{"compound": "IrPt₂CoTe₆", "space_group": "P2/m", "method": "r²SCAN+rVV10", "mean atomic volume [Å³/atom]": 23.5}
{"compound": "In₂SrGeO₆", "space_group": "Fdd2", "method": "r²SCAN", "ΔHf [eV per atom]": -2.16}
{"compound": "Cr₃Ti₃GeSiSb", "space_group": "P6̄", "system": "double counting: fixed, bands: pbesol, kelvin: 600", "method": "PBEsol+DMFT at 600 K with a fixed double counting, paramagnetic", "DMFT bandgap Eg in the PM phase [eV]": 0.0, "mass enhancement m*/m from DFT+DMFT": 2.76, "Sommerfeld constant per formula unit calculated within DMFT [mJ/(mol K²)]": 102.7, "DMFT persistent local moment [μB]": 1.72, "DMFT instantaneous local magnetic moment [μB]": 2.63}
{"compound": "In₃Pd₂", "space_group": "P3̄m1", "method": "isotropic Eliashberg theory in r²SCAN", "r2SCAN superconducting transition temperature from isotropic Eliashberg theory [K]": 0.0}
{"compound": "ZrMo2O5", "space_group": "Pmmn", "method": "r²SCAN", "total magnetic moment per atom [Bohr magnetons per atom]": 0.00}
{"compound": "Mo₄Cr₂O₉", "space_group": "P3̄c1", "method": "the RPA on the spins' coupling (on r²SCAN+U's orbitals)", "RPA energy difference ΔE = E(AFM) − E(FM) [meV per magnetic atom]": -354}
{"compound": "Y₆B", "space_group": "Cmcm", "method": "r²SCAN", "ΔHf [eV per atom]": -0.05}
{"compound": "Sn₄As₂Se", "space_group": "Cmcm", "method": "r²SCAN+rVV10", "ΔHf [eV per atom]": -0.16}
{"compound": "ReTi₂LaBaKO₉", "space_group": "P3m1", "method": "HSE", "mean atomic volume [Å³/atom]": 12.3}
{"compound": "Pd₃Mn₂Mg", "space_group": "Pmmm", "method": "r²SCAN", "total magnetic moment per atom [Bohr magnetons per atom]": 0.00}
{"compound": "BiCu2InTe4", "space_group": "R-3m", "method": "r²SCAN+rVV10", "total magnetic moment per atom [Bohr magnetons per atom]": 0.00}
{"compound": "AlMn₈Ti₆ScH₂", "space_group": "P4/mmm", "method": "r²SCAN", "mean atomic volume [Å³/atom]": 13.7}
{"compound": "PrCo2Al8", "space_group": "Pbam", "method": "r²SCAN", "modulus of rigidity [GPa]": 77, "Young's modulus (Y) [GPa]": 187}
{"compound": "HfNb4C5", "space_group": "I4/m", "method": "r²SCAN", "total magnetic moment per atom [Bohr magnetons per atom]": 0.00}
{"compound": "FeSb₃O₆", "space_group": "Ia3̄", "method": "r²SCAN+U+rVV10", "ΔHf [eV per atom]": -1.16}
{"compound": "Al₂B", "space_group": "Cmcm", "method": "r²SCAN", "ΔHf [eV per atom]": 0.14}